DFT results

PBEsol on r2SCAN geometries predicts that a Co-on-Ti substitution (Co(Ti)) in titanium monocarbide [Fm3̄m, cubic] (remark: not checked against measurements) has a solution energy of Co relative to bulk Co and bulk Ti of 4.18 eV.
r2SCAN meta-GGA gives a Ge-on-Sc substitution (Ge(Sc)) in scandium trialuminide [Pm3̄m, cubic] (remark: not checked against measurements) a solution energy of Ge relative to bulk Ge and bulk Sc of 3.53 eV.
r2SCAN meta-GGA gives N bound to the Al vacancy in titanium trialuminide [I4/mmm, tetragonal] (most stable of the nonequivalent Al vacancy sites, N with 3 Al and 2 Ti neighbors, including vacancy formation, N and Al chemical potentials set by N₂ gas and pure Al) (remark: not checked against measurements) a dissolution energy neglecting zero-point vibrations of 0.60 eV and a zero-point-corrected energy of solution ΔE_sol of 0.62 eV.
RPBE on rescaled r2SCAN geometries predicts that interstitial F in TiAl [P4/mmm] (most stable site, F next to 1 Al and 4 Ti, F taken from F2 gas) (remark: not checked against measurements; run without spin, though r2SCAN would give the crystal moments) has a dissolution energy neglecting zero-point vibrations of -1.44 eV and a ZPE-corrected solution energy (ZPE from r2SCAN) of -1.41 eV.
PBEsol on r2SCAN geometries gives a Rh-on-Cu substitution (Rh(Cu)) in copper dialuminide [I4/mcm, tetragonal] (remark: not checked against measurements) a solution energy of Rh relative to bulk Rh and bulk Cu of -1.53 eV.
RPBE on r2SCAN geometries gives Pt on N's site in TiN [Fm-3m] (remark: not checked against measurements) a solution energy of Pt relative to bulk Pt and N₂ of 6.06 eV.
r2SCAN on r2SCAN+rVV10 geometries gives one He atom in amorphous Si4O5N2 (at one cell's lowest site, centred 2.82 Å from the nearest atom of the undisturbed glass, closest contact He to O 2.83 Å) (remark: not checked against measurements; a learned potential made the glass) a solution energy (relative to the free gas, negative if bound) of 0.01 eV.
r2SCAN on r2SCAN+rVV10 geometries gives one triplet O2 molecule in porous organosilica glass (SiCOH) with Me/Si = 2/3 (simulation cell: Si₂₇C₁₈O₄₅H₅₄) (lowest-energy site in one cell, centered 2.89 Å from the nearest atom of the pristine glass, shortest contact O–H 2.77 Å) (remark: not checked against measurements; the glass is a bond-switching model; the search can miss sites where the gas takes an electron or reacts) a solution energy (relative to the free gas, negative if bound) of -0.07 eV.
optB86b-vdW on r2SCAN geometries predicts that Mo in an interstitial position (Moᵢ) in tungsten disilicide [I4/mmm, tetragonal] (remark: not checked against measurements; may not be converged with the cell's size) has a solution energy of Mo relative to bulk Mo of 7.70 eV.
r2SCAN+rVV10 gives one Xe atom in borophosphosilicate glass (BPSG) with 3 B and 2 P atoms per 14 Si atoms (Si₂₈B₆P₄O₇₅ cell) (lowest-energy site in one cell, centered 2.97 Å from the nearest atom of the pristine glass, shortest contact Xe–O 3.24 Å) (remark: not checked against measurements; the glass is a bond-switching model) a solution energy (relative to the free gas, negative if bound) of -0.26 eV and a ZPE term in the dissolution energy of 0.01 eV.
optB86b-vdW on r2SCAN geometries gives Mn on Zr's site in ZrN [Fm-3m] (rich limits set by the pure elements or spontaneous vacancies, ignoring other compounds) (remark: not checked against measurements) a Mn impurity formation energy in the Zr-rich limit, referenced to bulk Mn of 3.03 eV and a Mn impurity formation energy in the N-rich limit, referenced to bulk Mn of 0.21 eV.
r2SCAN+rVV10 on rescaled r2SCAN geometries predicts that B bound to the Si vacancy in titanium monosilicide [Pnma, orthorhombic] (B uptake from B₂H₆ with H₂ evolution, at a site bordered by 2 Si and 7 Ti, counting the cost of creating the vacancy by moving one Si to its elemental phase) (remark: not checked against measurements) has a dissolution energy neglecting zero-point vibrations of 0.58 eV and a ZPE-corrected solution energy (ZPE from r2SCAN) of 0.21 eV.
r2SCAN+rVV10 gives one NH3 molecule in low-density SiO₂ glass (lowest-energy site in one cell, centered 2.16 Å from the nearest atom of the pristine glass, shortest contact N–Si 1.90 Å) (remark: not checked against measurements; the glass is a bond-switching model) a solution energy (relative to the free gas, negative if bound) of -0.77 eV and a ZPE term in the dissolution energy of 0.16 eV.
RPBE on r2SCAN geometries predicts that an extra Rh atom in amorphous Ru50Zr50 (relaxed from the largest voids, mean over sites) (remark: not checked against measurements; a learned potential made the glass) has a solution energy referenced to bulk Rh of -0.72 eV and a formation energy of the saddle-point configuration of the lowest-barrier hop, with μ_Rh = E(bulk Rh) of 0.27 eV.
PBE0-D3(BJ) on r2SCAN+rVV10 geometries gives one CH4 molecule in amorphous hydrogenated silicon nitride (SiN:H) with 20 atomic percent hydrogen (simulation cell Si₄₄N₆₂H₂₆) (most favorable site in one cell, center to nearest glass atom 1.91 Å before insertion, shortest contact after insertion 1.91 Å for H–H) (remark: not checked against measurements; the glass is a bond-switching model) a solution energy (relative to the free gas, negative if bound) of 0.36 eV.
RPBE on rescaled r2SCAN geometries predicts that interstitial F in Mo [Im-3m] (most stable site, F next to 4 Mo, F taken from HF with release of H2) (remark: not checked against measurements) has a dissolution energy neglecting zero-point vibrations of 4.68 eV and a ZPE-corrected solution energy (ZPE from r2SCAN) of 4.66 eV.